Computed values

Heusler TiCu2In in Fm-3m; DFT (LDA); density of states within about 0.2 eV of the Fermi level 0.457 states/eV per atom; mean Fermi velocity 4.655 10⁵ m/s; shear modulus (Hill average) 55.95 GPa; Young's modulus (Hill average) 149.4 GPa; elastic constant C11 183.4 GPa; elastic constant C12 135.6 GPa
gallium in Cmce, +1% uniaxial strain parallel to [100]; DFT-PBEsol; density of states within about 0.2 eV of the Fermi level 0.227 states/eV per atom; mean Fermi velocity 7.859 10⁵ m/s; Drude plasma energy (mean over directions) 6.386 eV; resistivity times mean free path, ρλ (mean over directions) 14.41 10⁻¹⁶ Ω m²
TiNbRu2 in P4/mmm; PBE+SOC; density of states within about 0.2 eV of the Fermi level 0.754 states/eV per atom; mean Fermi velocity 3.446 10⁵ m/s
gamma-TiCu in P4/nmm; rev-vdW-DF2; density of states within about 0.2 eV of the Fermi level 0.613 states/eV per atom; mean Fermi velocity 3.865 10⁵ m/s